Compound  System  Functional  Remark  Result
Sr-doped tetragonal (P42/nmc) Hf<sub>0.75</sub>Zr<sub>0.25</sub>O<sub>2</sub> with Sr on 3.12% of cation sites and compensating vacancies on 1.56% of O sites  stress-free, Hf<sub>23</sub>Zr<sub>8</sub>SrO<sub>63</sub> SQS supercell, one configuration  r²SCAN+rVV10  the tetragonal cell is distorted, and is tetragonal only on average  mean Born effective charge of Sr 2.62 e; mean Born effective charge of Hf 5.24 e; mean Born effective charge of Zr 5.30 e; mean Born effective charge of O -2.63 e
monoclinic (P21/c) HfO2 with Sr on 3.12% of the cation sites and compensating vacancies on 1.56% of the O sites  clamped to the polar phase's (111) plane at -2% biaxial strain, in its own lowest orientation, one quasi-random Hf31SrO63 cell  r²SCAN+rVV10  the monoclinic phase is strongly distorted  mean Born effective charge of Sr 2.69 e; mean Born effective charge of Hf 5.14 e; mean Born effective charge of O -2.57 e
tetragonal (P42/nmc) Hf0.5Zr0.5O2 with Sr on 6.25% of the cation sites and compensating vacancies on 3.12% of the O sites  clamped to the polar phase's (111) plane at 0% biaxial strain, in its own lowest orientation, one quasi-random Hf15Zr15Sr2O62 cell  r²SCAN+rVV10  the tetragonal cell is distorted, and is tetragonal only on average  mean Born effective charge of Sr 2.58 e; mean Born effective charge of Hf 5.25 e; mean Born effective charge of Zr 5.32 e; mean Born effective charge of O -2.64 e
monoclinic (P21/c) ZrO2 with Sr on 3.12% of the cation sites and compensating vacancies on 1.56% of the O sites  clamped to the polar phase's (111) plane at +2% biaxial strain, in its own lowest orientation, one quasi-random Zr31SrO63 cell  r²SCAN+rVV10  -  mean Born effective charge of Sr 2.70 e; mean Born effective charge of Zr 5.29 e; mean Born effective charge of O -2.65 e
HfO<sub>2</sub> (polar orthorhombic Pca2₁) doped with Sr on 6.25% of the cation sublattice and charge-balanced by vacancies on 3.12% of O sites  (001) epitaxial film, 0% biaxial strain, alloy modeled by one Hf<sub>30</sub>Sr<sub>2</sub>O<sub>62</sub> SQS  r²SCAN+rVV10  -  mean Born effective charge of Sr 2.65 e; mean Born effective charge of Hf 5.14 e; mean Born effective charge of O -2.57 e
Hf<sub>0.5</sub>Zr<sub>0.5</sub>O<sub>2</sub> (polar orthorhombic Pca2₁) doped with Sr on 3.12% of the cation sublattice and charge-balanced by vacancies on 1.56% of O sites  (111) epitaxial film, 0% biaxial strain, alloy modeled by one Zr<sub>16</sub>Hf<sub>15</sub>SrO<sub>63</sub> SQS  r²SCAN+rVV10  -  mean Born effective charge of Sr 2.65 e; mean Born effective charge of Hf 5.23 e; mean Born effective charge of Zr 5.30 e; mean Born effective charge of O -2.63 e
strontium-doped HfO<sub>2</sub>, monoclinic P21/c polymorph, 6.25% cation-site substitution, 3.12% of O sites vacant as compensation  stress-free, Hf<sub>30</sub>Sr<sub>2</sub>O<sub>62</sub> SQS supercell, one configuration  r²SCAN+rVV10  -  mean Born effective charge of Sr 2.63 e; mean Born effective charge of Hf 5.08 e; mean Born effective charge of O -2.54 e
tetragonal (P42/nmc) Hf0.5Zr0.5O2 with Sr on 6.25% of the cation sites and compensating vacancies on 3.12% of the O sites  stress-free, one quasi-random Hf15Zr15Sr2O62 cell  r²SCAN+rVV10  the tetragonal cell is distorted, and is tetragonal only on average  mean Born effective charge of Sr 2.60 e; mean Born effective charge of Hf 5.22 e; mean Born effective charge of Zr 5.33 e; mean Born effective charge of O -2.64 e
monoclinic (P21/c) ZrO2 with Sr on 6.25% of the cation sites and compensating vacancies on 3.12% of the O sites  clamped to the polar phase's (001) plane at +2% biaxial strain, in its own lowest orientation, one quasi-random Zr30Sr2O62 cell  r²SCAN+rVV10  the monoclinic phase is strongly distorted  mean Born effective charge of Sr 2.66 e; mean Born effective charge of Zr 5.24 e; mean Born effective charge of O -2.62 e
Sr-doped tetragonal (P42/nmc) Hf<sub>0.75</sub>Zr<sub>0.25</sub>O<sub>2</sub> with Sr on 6.25% of cation sites and compensating vacancies on 3.12% of O sites  stress-free, Hf<sub>23</sub>Zr<sub>7</sub>Sr<sub>2</sub>O<sub>62</sub> SQS supercell, one configuration  r²SCAN+rVV10  the tetragonal cell is distorted, and is tetragonal only on average  mean Born effective charge of Sr 2.60 e; mean Born effective charge of Hf 5.20 e; mean Born effective charge of Zr 5.28 e; mean Born effective charge of O -2.61 e